Task: estimate the rev-vdW-DF2 result for an adlayer of AlCl on Al-terminated RuAl(100) (1.07 nm² cell) (remark: not checked against measurements; lies above a mixture of thinner and denser layers in rev-vdW-DF2).
Answer: integral adsorption energy per adsorbate at 1.9 nm⁻² (negative if bound) -1.94 eV

Q: What does RPBE//rev-vdW-DF2 give for surface-bound CH3 on the mixed Al/Ni-terminated (110) plane of NiAl (0.94 nm² cell) (remark: not checked against measurements)?
A: The integral adsorption energy per adsorbate at 1.1 nm⁻² (negative if bound) is -1.12 eV, the integral adsorption energy per adsorbate at 7.5 nm⁻² (negative if bound) is -1.13 eV, the integral adsorption energy per adsorbate at 8.5 nm⁻² (negative if bound) is -1.14 eV, the integral adsorption energy per adsorbate at 9.6 nm⁻² (negative if bound) is -1.01 eV and the integral adsorption energy per adsorbate at 10.7 nm⁻² (negative if bound) is -0.85 eV.

Task: estimate the r2SCAN+rVV10//rev-vdW-DF2 result for adsorbed CH3 on the (111) surface of iridium (1.03 nm² cell) (remark: the surface itself rearranges; a forced packing, past saturation).
Answer: integral adsorption energy per adsorbate at 12.6 nm⁻² (negative if bound) -1.23 eV

Q: What does rev-vdW-DF2 give for an adlayer of dmbd on Ru(0001) (1.59 nm² cell, dmbd: 2,3-dimethylbutadiene) (remark: not checked against measurements)?
A: The integral adsorption energy per adsorbate at 0.6 nm⁻² (negative if bound) is -2.55 eV, the integral adsorption energy per adsorbate at 1.3 nm⁻² (negative if bound) is -2.47 eV, the integral adsorption energy per adsorbate at 1.9 nm⁻² (negative if bound) is -2.38 eV and the integral adsorption energy per adsorbate at 2.5 nm⁻² (negative if bound) is -2.27 eV.